DFT results

Crystal & System & Method & Remark & C_Q (e²qQ/h) of ¹⁷O [MHz] \\
\hline
amorphous InGaZnO4 (cooled at 270 K/ps) & O atom (bonded to 1 In, 1 Ga and 1 Zn; to 1 In, 1 Ga and 2 Zn without the defect; 3.70 Å from the defect) at interstitial H (charge -1; as H on metal; nearest metals Zn at 1.6 Å, Zn at 2.0 Å, In at 2.7 Å, Ga at 2.8 Å and Zn at 3.1 Å) & LAK on r²SCAN geometries & such values missed their lab check; a learned potential made the glass; usually not the lowest form at this charge; includes a lasting rearrangement of the glass & 3.69 \\